Within MACE-MPA-0 (machine-learned potential), the neutral Sb vacancy (VSb) in ordered InAs<sub>0.6</sub>Sb<sub>0.4</sub> (space group No. 12) (30-atom supercell, elemental reference states) is found to have a defect formation energy of 0.03 eV.
Within PBEsol, the neutral La vacancy (VLa) in lanthanum hafnium phosphide LaHfP<sub>2</sub> (space group No. 166) (28-atom supercell, elemental reference states) is found to have a defect formation energy of 4.31 eV.
Within BEEF-vdW, the neutral Co vacancy (VCo) (site 2 of 2) in intermetallic NbW<sub>2</sub>MoCo<sub>8</sub> (space group No. 115) (24-atom supercell, elemental reference states) (remark: doubtful: it includes the strain energy of another functional's geometry) is found to have a defect formation energy of 1.73 eV.
Within r2SCAN+rVV10, the neutral O vacancy (Vac<sub>O</sub>) (site 8 of 12) in vanadium oxide V<sub>5</sub>O<sub>12</sub> (space group No. 1) (34-site supercell, μ_O at the O-rich limit) (remark: doubtful: it includes the strain energy of another functional's geometry) is found to have a defect formation energy of 2.95 eV.
The neutral As vacancy (VAs) (site 2 of 6) in ordered GaP<sub>0.25</sub>As<sub>0.75</sub> (space group No. 156) (48-atom supercell, elemental reference states) was studied in PET-OMat-S (machine-learned potential), where its defect formation energy equals 2.85 eV.
A neutral vanadium-on-Cu antisite defect in intermetallic VCuGa<sub>2</sub> (space group No. 123) (32-atom supercell, elemental reference states) was studied in LDA (remark: doubtful: it includes the strain energy of another functional's geometry), where its defect formation energy equals 0.52 eV.
Within HSE06, a neutral La vacancy in La2Rh4CuSn3 (space group P-4m2) (30-atom cell, from the pure elements) (remark: doubtful: it includes the strain energy of another functional's geometry) is found to have a defect formation energy of 4.37 eV.
Within PET-OMAD-S (machine-learned potential), a neutral Ti vacancy in Ti2Rh5Si (space group Pbam) (32-atom cell, from the pure elements) is found to have a defect formation energy of 3.57 eV.
A neutral Au vacancy in NaAuO2 (space group Cmcm) (48-atom cell, from the pure elements) was studied in MACE-MPA-0 (machine-learned potential), where its defect formation energy equals 2.37 eV.
Within r2SCAN, a neutral In-on-P antisite defect (InP) (next to 4 Al) in indium aluminum phosphide InAl<sub>5</sub>P<sub>6</sub> (space group No. 21) (24-atom supercell, elemental reference states) is found to have a defect formation energy of 4.23 eV.
A neutral Sr-on-Cs antisite defect (SrCs) (14-fold site) in Sr<sub>2</sub>Cs<sub>2</sub>AsSb (space group No. 99) (24-atom supercell, elemental reference states) was studied in SCAN (remark: doubtful: it includes the strain energy of another functional's geometry), where its defect formation energy equals 1.10 eV.
Within MACE-MPA-0 (machine-learned potential), the neutral Pd vacancy (VPd) (11-fold site) in intermetallic Pd<sub>5</sub>AuIn<sub>3</sub> (space group No. 193) (36-atom supercell, elemental reference states) is found to have a defect formation energy of 0.55 eV.